- Zn4S2SeTe (space group P3m1), P3m1 order with 10% unlike pairs: PET-OMat-S (machine-learned potential) formation energy per atom -0.66 eV per atom
- ordered Ga$_{0.5}$Al$_{0.5}$As$_{0.5}$Sb$_{0.5}$ (space group #156): MACE-MPA-0 (machine-learned potential) formation energy per atom -0.28 eV per atom
- Mn$_2$O$_{15}$Pb$_5$Ti$_3$ (space group #25): PBE+U formation energy per atom -2.28 eV per atom
- B$_2$EuHoNi$_8$ (space group #191): PBE+U formation energy per atom -0.36 eV per atom
- BeS$_2$Zn (space group #156): PBE+D3(BJ) (remark: doubtful: it includes the strain energy of another functional's geometry) formation energy per atom -0.96 eV per atom
- AlC$_2$SnTi$_4$ (space group #187): PET-MAD-S 1.6 (machine-learned potential) formation energy per atom -0.83 eV per atom
- hexagonal cadmium telluride: DFT (PBE) formation energy per atom -0.46 eV per atom [experiment: CdTe (F-43m): formation enthalpy -93 kJ/mol]
- rock-salt zinc sulfide: PET-MAD-S 1.6 (machine-learned potential) formation energy per atom -0.71 eV per atom [experiment: ZnS (zinc blende, F-43m): formation enthalpy -203 kJ/mol, or -1.05 eV/atom (298 K)]